{"compound": "Mg2Ir5AlB2", "space_group": "P4/mbm", "system": "neutral C interstitial, 40-atom cell", "method": "vdW-DF2", "density of states within about 0.4 eV of the Fermi energy [states/eV per atom]": 0.227}
{"compound": "La7Pt28Al19Sn2", "space_group": "P-1, triclinic", "system": "middle dopant–dopant configuration", "method": "r2SCAN", "density of states within about 0.4 eV of the Fermi energy [states/eV per atom]": 0.275, "energy of the pair relative to the two isolated defects [eV]": -0.044}